Simulation summary

Crystal; Symmetry; Theory; Remark; Result
Cs3(HSeO4)(SeO4); P21/m; DFT-r2SCAN; -; "energy above hull 0.0 meV/atom; cohesive energy 3.69 eV/atom; density 4.17 g/cm³"
Mg2Ir2Al3; C2/m; DFT-r2SCAN; -; "unscreened plasma energy of free electrons 4.67 eV; least unscreened plasma energy over polarisations 3.54 eV; lowest plasmon 17.75 eV; plasmonic quality −ε1/ε2 at 633 nm 0.29; sunlight absorbed by an opaque piece 41 %; daylight through a 10 nm film 35 %"
Mn1 Nd1 Si1; P4/nmm, no. 129; DFT-r2SCAN; metallic, and in good metals electrons carry most of the heat; "bulk over shear modulus 1.41; longitudinal sound speed 4.94 km/s; transverse sound speed 2.98 km/s; mean sound speed 3.29 km/s; Debye temperature 355 K; minimum lattice thermal conductivity 0.80 W/(m K)"
C6H6CuN2O4; C2/c, no. 15; r2SCAN+rVV10 shifted to the HSE06 gap; -; "onset of direct absorption at 1 per μm 3.80 eV; calculated onset above band gap 0.07 eV; onset of direct absorption at 10 per μm 3.89 eV; direct absorption at 589 nm 0.00 per μm; efficiency of an ideal solar cell 0.5 μm thick by direct absorption 0.3 %"